r²SCAN predicts that Mg4 Pt2 Y5 (Pbam) has a shortest Y–Pt distance of 2.83 Å, a shortest Mg–Pt distance of 2.90 Å and a shortest Y–Mg distance of 3.24 Å.
r²SCAN predicts that Ca2PdPt4Ga3 (P-4m2) has a shortest Pt–Ga distance of 2.42 Å, a shortest Pd–Pt distance of 2.65 Å and a shortest Ca–Pt distance of 3.05 Å.
r2SCAN+rVV10 predicts that C18H22CuN4O8 (P-1) has a shortest N–H distance of 1.04 Å, a shortest H–C distance of 1.08 Å, a shortest C–O distance of 1.23 Å, a shortest N–C distance of 1.33 Å, a C–C nearest-neighbor distance of 1.38 Å and a shortest N–Cu distance of 1.94 Å.
r2SCAN+rVV10 predicts that Br3 Hf1 (P6_3/mcm) has a shortest Hf–Br distance of 2.67 Å.
r2SCAN+rVV10 predicts that Ag1 Bi5 Se8 (F-43m) has a shortest Ag–Se distance of 2.69 Å and a shortest Bi–Se distance of 2.77 Å.
r²SCAN gives La1 Ni3 Zn2 (P6/mmm) a shortest Ni–Zn distance of 2.45 Å and a shortest La–Zn distance of 3.02 Å.
r²SCAN predicts that V1 Zn5 Zr6 (Cmmm) has a shortest Zr–Zn distance of 2.84 Å and a shortest Zr–V distance of 2.90 Å.
r²SCAN gives Ba2Ag5AmS6 (C2/m) a shortest Ag–S distance of 2.40 Å, a shortest Am–S distance of 2.82 Å and a shortest Ba–S distance of 3.18 Å.
r²SCAN gives K2 O7 Pu2 (C2/c) a shortest Pu–O distance of 1.83 Å and a shortest K–O distance of 2.62 Å.
r²SCAN gives B4 Mo2 Ta1 (Immm) a B–B nearest-neighbor distance of 1.81 Å, a shortest Mo–B distance of 2.31 Å and a shortest Ta–B distance of 2.40 Å.
r²SCAN predicts that Ba2NiCuZn6 (Fm-3m) has a shortest Ni–Zn distance of 2.34 Å, a shortest Cu–Zn distance of 2.41 Å and a shortest Ba–Zn distance of 3.36 Å.
r2SCAN+U+rVV10 predicts that Br8 Co2 Mg1 Rb1 (P-1) has a shortest Co–Br distance of 2.38 Å, a shortest Mg–Br distance of 2.65 Å and a shortest Rb–Br distance of 3.67 Å.
r²SCAN predicts that Mn1 Pt6 Zn1 (P4/mmm) has a Pt–Pt nearest-neighbor distance of 2.75 Å, a shortest Pt–Zn distance of 2.75 Å and a shortest Mn–Pt distance of 2.76 Å.
r²SCAN gives O7 S2 Sr2 (Cm) a shortest S–O distance of 1.48 Å and a shortest Sr–O distance of 2.48 Å.
r2SCAN+rVV10 predicts that Cd1 Cl2 I2 Rb2 (Ama2) has a shortest Cd–Cl distance of 2.48 Å, a shortest Cd–I distance of 2.78 Å and a shortest Rb–Cl distance of 3.21 Å.
r²SCAN gives Co1 Ge2 La1 (Cmmm) a shortest Co–Ge distance of 2.35 Å and a shortest La–Ge distance of 3.21 Å.
r²SCAN predicts that Mn4Co4GeSi3 (Pm) has a shortest Co–Si distance of 2.24 Å, a shortest Co–Ge distance of 2.29 Å and a shortest Mn–Si distance of 2.55 Å.
r2SCAN+rVV10 predicts that Br3 La9 Sb16 (P6_3/m) has a shortest La–Br distance of 3.02 Å, a Sb–Sb nearest-neighbor distance of 3.03 Å and a shortest La–Sb distance of 3.27 Å.
r²SCAN predicts that Cr6 Pt1 Rh5 (Immm) has a shortest Cr–Rh distance of 2.65 Å and a shortest Cr–Pt distance of 2.69 Å.
r²SCAN predicts that Cr1 Mg1 N4 Sr2 (Pmmn) has a shortest Cr–N distance of 1.73 Å, a shortest Mg–N distance of 2.04 Å and a shortest Sr–N distance of 2.53 Å.
r2SCAN+rVV10 predicts that AlSBr (C2/m) has a shortest Al–Br distance of 2.25 Å and a shortest Al–S distance of 2.29 Å.
r²SCAN gives Ca2 Cu4 P5 Pd2 (I4/mmm) a P–P nearest-neighbor distance of 2.21 Å, a shortest Cu–P distance of 2.39 Å, a shortest Pd–P distance of 2.44 Å and a shortest Ca–P distance of 3.05 Å.
r²SCAN gives Cu1 Li2 Sn2 (I4_1/amd) a shortest Cu–Sn distance of 2.62 Å and a shortest Li–Cu distance of 2.65 Å.
r2SCAN+rVV10 predicts that C10H16N2S2 (C2/c) has a shortest C–H distance of 1.09 Å, a shortest C–N distance of 1.33 Å and a shortest C–S distance of 1.67 Å.
r2SCAN+U+rVV10 predicts that Rb3Ag2MnBr8 (P-3m1) has a shortest Ag–Br distance of 2.49 Å, a shortest Mn–Br distance of 2.60 Å and a shortest Rb–Br distance of 3.22 Å.
r2SCAN+U gives Al1 Cu2 Fe1 O7 Sr2 (Ima2) a shortest Al–O distance of 1.82 Å, a shortest Fe–O distance of 1.88 Å, a shortest Cu–O distance of 1.95 Å and a shortest Sr–O distance of 2.46 Å.
r2SCAN+rVV10 gives Na3 Nd2 Se6 Tb1 (C2/m) a shortest Tb–Se distance of 2.88 Å, a shortest Nd–Se distance of 2.95 Å and a shortest Na–Se distance of 3.00 Å.
r²SCAN gives Ga1 Pt2 Sb1 Ti2 (I-42d) a shortest Ti–Pt distance of 2.56 Å, a shortest Pt–Ga distance of 2.60 Å and a shortest Pt–Sb distance of 2.67 Å.
r²SCAN gives V3Al7 (C2/m) a shortest V–Al distance of 2.65 Å and an Al–Al nearest-neighbor distance of 2.66 Å.
r2SCAN+U predicts that Co3 Li1 Na4 O8 (C2/m) has a shortest Co–O distance of 1.87 Å, a shortest Li–O distance of 2.02 Å and a shortest Na–O distance of 2.23 Å.
r2SCAN+rVV10 predicts that Cs3 I5 Na2 (Immm) has a shortest Na–I distance of 3.08 Å and a shortest Cs–I distance of 3.88 Å.
r²SCAN gives Li8As2Po (Immm) a Li–Li nearest-neighbor distance of 2.54 Å, a shortest Li–As distance of 2.61 Å and a shortest Li–Po distance of 2.87 Å.